Simulation summary

Compound; System; Method; Remark; Manganese solute magnetic moment [μB]
manganese at a Σ3 (110) twist grain boundary in body-centered cubic molybdenum; substitutional at Mo site, 2.37 solute atoms/nm²; r²SCAN; the functionals differ on the solute's moment; 3.26